Computed values

formula & theory & remark & single-path hopping rate in the second most favourable direction at 25 °C [s⁻¹] & single-path hopping rate in the second most favourable direction at 100 °C [s⁻¹] & single-path hopping rate in the second most favourable direction at 250 °C [s⁻¹] & single-path hopping rate in the second most favourable direction at 400 °C [s⁻¹] \\
\hline
individual Al atom on an uncovered RuO$_2$(110) substrate & transition-state theory on RPBE with rev-vdW-DF2's prefactor & the same calculation in r2SCAN+rVV10 missed its lab check on barriers; the slab's magnetism may be an artefact & 3.9e-13 & 5.4e-08 & 0.040 & 73 \\
isolated Rh adatom on clean β-Mo$_2$N(001) & transition-state theory on r²SCAN+rVV10 with rev-vdW-DF2's prefactor & this method missed its lab check on barriers; the slab's magnetism may be an artefact & 3.3e-06 & 0.011 & 110 & 19000 \\